| formula | symmetry | case | theory | surface energy [J/m²] |
|---|---|---|---|---|
| Ga3Al4SbAs4P2 | Imm2 | (010) surface | r2SCAN | 0.6 |